At the SevenNet-l3i5 (machine-learned potential) level, Li2Y in Fd-3m shows a formation energy from the elements of 0.09 eV/atom.
According to DFT (PBE), rutile HfO2 in P42/mnm has a relative energy vs. the P21/c polymorph of 23.78 meV/atom.
According to DFT (PBEsol), LaTi2S4I in P4/mmm (on the lattice of YTi2S4I) has a mean nearest-neighbour (NN) spacing of 2.445 Å and an average nearest-neighbor distance at the 8-coordinate La site of 2.905 Å.
At the rSCAN level, Ca2RhO4 in Cmce shows a magnetization M of 0.14 μ_B/atom.